First-principles data

1. Gd-Zn compound GdZn2 in Imma: r²SCAN main component Vzz of the EFG tensor at Gd -5.59 ×10²¹ V/m², EFG asymmetry parameter η at the Gd site 0.48, abs(CQ) for Gd 172 MHz, highest Gd NQR frequency 89.1 MHz, main component Vzz of the EFG tensor at Zn 4.81 ×10²¹ V/m², EFG asymmetry parameter η at the Zn site 0.13
2. SrCaFe(PO4)2 in P-1: r2SCAN+U net magnetization 0.00 Bohr magnetons per atom